formula & symmetry & case & method & remark & result \\
\hline
gahnite (zinc aluminate) & - & +4.5% shear strain between [001] and [110] & rigid-ion Morse (force field) & - & energy difference ΔE with respect to the unstrained lattice 7.567 meV per atom; shear stress σ_s 5.789 GPa \\
In3PAsSb & Pm, No. 6 & -2% biaxial strain in the (001) plane & r2SCAN meta-GGA & - & energy difference ΔE with respect to the unstrained lattice 8.914 meV per atom; mean in-plane stress σ_∥ (positive = tensile) -2.452 GPa \\
Ta3W2Mo3 & Pmmm, No. 47 & +2% biaxial strain in the (001) plane & EAM (force field) & - & energy difference ΔE with respect to the unstrained lattice 15.27 meV per atom; mean in-plane stress σ_∥ (positive = tensile) 7.313 GPa \\
CoRu5Sn6 & C2/m, No. 12 & -2.4% biaxial strain in the (001) plane & CHGNet 0.3.0 (machine-learned potential) & - & energy difference ΔE with respect to the unstrained lattice 6.856 meV per atom; mean in-plane stress σ_∥ (positive = tensile) -2.351 GPa \\
Hg3Zn5S6Se2 & P3m1, No. 156 & -0.8% biaxial strain in the (0001) plane & MACE-MPA-0 (machine-learned potential) & - & energy difference ΔE with respect to the unstrained lattice 0.864 meV per atom; mean in-plane stress σ_∥ (positive = tensile) -0.747 GPa \\
Sn3S3Se2Te & P3m1, No. 156 & +0.8% biaxial strain in the (0001) plane & r2SCAN+D3(BJ) & - & energy difference ΔE with respect to the unstrained lattice 1.332 meV per atom; mean in-plane stress σ_∥ (positive = tensile) 1.019 GPa \\
niobium metal & Im-3m, No. 229 & +1.8% shear strain between [110] and [001] & vdW-DF-C09 & doubtful: differences from other cells or methods may come from unequal k-meshes, smearings or other settings & energy difference ΔE with respect to the unstrained lattice 0.380 meV per atom; shear stress σ_s 0.354 GPa \\
ScHfTaO6 & P-31c, No. 163 & -1.5% biaxial strain in the (0001) plane & PET-OMat-S (machine-learned potential) & - & energy difference ΔE with respect to the unstrained lattice 6.610 meV per atom; mean in-plane stress σ_∥ (positive = tensile) -5.764 GPa \\